Computed values

With PBE+D3(BJ), we obtain for trigonal ScGaS3 [P3m1, #156] a minimum optical phonon frequency ω_min at the Γ point (imaginary modes negative) of 56.15 cm^-1, a ⟨ε_∞⟩ of 6.989 and a mean long-wavelength refractive index of 2.644.